formula	symmetry	system	method	remark	total magnetic moment change ΔM upon vacancy formation [Bohr magnetons]
β-Mn-type Pd3Ag2S	-	neutral missing S atom	r²SCAN	-	0.00
V3Zn3N	Fd-3m	neutral missing N atom	r²SCAN	-	0.04
Ga2GeSe	I-42d	neutral Ga vacancy	r2SCAN+rVV10	-	0.00
MgHgSe2	I-42d	neutral missing Hg atom	r2SCAN+rVV10	-	0.00
HoAgSe2	P212121	neutral Ag vacancy	r2SCAN+rVV10	4f moments left out	0.00
Li2Mn3F8	P4332	neutral Mn vacancy	r2SCAN+U	-	-7
K5AuCl4	C2/m	neutral missing Cl atom	r2SCAN+rVV10	-	1
Sr2Pd12Ga7	P-6	neutral missing Ga atom	r²SCAN	-	0.00
LaBN2	P-1	neutral missing N atom	r²SCAN	-	1
half-Heusler LiMgSb	F-43m	neutral Mg vacancy	r2SCAN+rVV10	-	0.00
Al2SiTe	C2/m	neutral missing Te atom	r²SCAN	-	0.00
ZnInAsTe	R3m	neutral missing Te atom	r²SCAN	-	0.00
CdZn2Te3	Cc	neutral missing Zn atom	r2SCAN+rVV10	-	0.00
LaPdSb	P63/mmc	neutral missing Pd atom	r²SCAN	-	0.00
K2NiP2	Cmcm	neutral missing Ni atom	r²SCAN	-	0.00
CuPt2S4	P2/m	neutral S vacancy	HSE	-	0.00
HfTi3C4	Pm-3m	neutral C vacancy	r²SCAN	-	0.00
Ba2FeNbO6	Fm-3m	neutral missing O atom	r²SCAN	-	0.10
TiMnPt2	P4/mmm	neutral missing Mn atom	r²SCAN	-	-3.16
Ag2BeGeSe4	I-4	neutral Se vacancy	r²SCAN	-	0.00
Bi2Si3O9	P63/m	neutral missing Si atom	r²SCAN	-	0.00
Nd2CuSnO6	P21/m	neutral missing O atom	r²SCAN	4f moments left out	0.00
La3AlSe6	Cmc21	neutral missing Se atom	r²SCAN	-	0.00
Mg2CdSe3	Cc	neutral missing Se atom	HSE	-	0.00